First-principles data

* hydroxylated monoclinic ZrO2(-111), with 4.5 bridging OH per nm², C atom (bonded to 3 H and N; one of 8 alike) of intact adsorbed Sn(NMe2)4, coverage 0.75 per nm²: r2SCAN+rVV10 (remark: a bond of the surface opens) d_C-H 1.09 Å, d_C-N 1.47 Å, height h above the top non-H atom of the adsorbate-free slab 1.5 Å
* α-cristobalite SiO2 (101) with a trimethylsiloxy grafting density of 2.4 nm⁻² and a surface OH density of 2.4 nm⁻², surface C atom (bonded to 3 H, and to Si of the adsorbate; 1.0 Å below the adsorbate-free surface's top heavy atom) beside reacted SiH2 (turned into CH5Si (with CH3 from the slab, on Si)), surface coverage 0.61 nm⁻²: r2SCAN+rVV10 (remark: one of several forms of this termination; other products may be lower) d_C-H 1.09 Å, r(C_surf–Si_ads) 1.88 Å